r²SCAN+rVV10 on rescaled r²SCAN geometries run on VSi2 (vanadium disilicide) (P6_222), interstitial S diffusion, on the way S takes a site of Si and pushes that atom out (remark: not checked against measurements; an unconverged hop may be higher; reaching this path from the most stable site may cost more; by separate channels that join only at a higher energy) finished: energy barrier to diffusion parallel to the (001) plane uncorrected for zero-point vibrations = 0.67 eV, diffusion barrier in the (001) plane with r2SCAN zero-point correction = 0.66 eV
DFT (r2SCAN) run on Ta2N (P-31m), B migration by the interstitial mechanism, at rest B takes a site of N and pushes that atom out (remark: not checked against measurements; the lowest interstitial has a host atom off its site, which may take a high barrier to reach; in the undisturbed crystal it would dissolve less, bind to vacancies more strongly and perhaps move faster; reaching this path from the most stable site may cost more) finished: energy barrier to diffusion parallel to the (001) plane uncorrected for zero-point vibrations = 3.00 eV, migration energy Em within the (001) plane including zero-point energy = 2.96 eV
PBEsol on rescaled r²SCAN geometries run on TaN (tantalum nitride) (P-6m2), interstitial S diffusion, at rest S takes a site of N and pushes that atom out (remark: not checked against measurements; the small cell strains the interstitial, raising its energy; the small cell strains the saddle, raising its energy; a lower path may have been missed) finished: energy barrier to diffusion parallel to the (001) plane uncorrected for zero-point vibrations = 4.45 eV, diffusion barrier in the (001) plane with r2SCAN zero-point correction = 4.43 eV